At the GGA-PBEsol level, FeNiSi2 (space group Pmn21) (-3% biaxial strain in the (001) plane) shows a maximum distance from Si to its first-shell neighbors of 2.516 Å and a strain perpendicular to the (001) plane of 2.667 %.
According to LDA, Cd₂HgS₃ (space group P3m1, #156) (remark: doubtful: the gap is so narrow that the bands may be inverted) has a m_e* of 0.03 m_0.
At the GGA-PBEsol level, CrH2 (space group I4/mmm) shows a mean atomic volume of 5.7 A^3/atom.
According to mBJ, elpasolite (K₂NaAlF₆) (remark: doubtful) has a hole effective mass (harmonic mean over directions) of 5.385 m_0.
According to PET-OMat-S (machine-learned potential), RuNiGeSi (space group P21/m) (+3% biaxial strain in the (010) plane) has a ΔE vs. the undeformed cell of 20.27 meV/atom and an avg. in-plane stress (+ = tension) of 8.075 GPa.
At the MACE-MPA-0 (machine-learned potential) level, TiV₂NbO₈ (space group Cmmm, #65) (+1.2% isotropic strain within the (100) plane) shows a mean atomic volume of 11.3 A^3/atom.
At the MACE-MPA-0 (machine-learned potential) level, Fe₇Pt₈Ni (space group Cmmm, #65) (-3% isotropic strain within the (001) plane) shows a ΔE vs. the undeformed cell of 28.64 meV/atom and an avg. in-plane stress (+ = tension) of -11.21 GPa.
According to GGA-PBE, MgPb₄Se₃Te₂ (space group Cm, #8) (+1.5% [100]/[010] shear strain) has an average distance from each atom to its closest neighbor of 2.933 Å, a minimum first-shell coordination distance d_min of Te of 3.021 Å and a maximum distance from Te to its first-shell neighbors of 3.429 Å.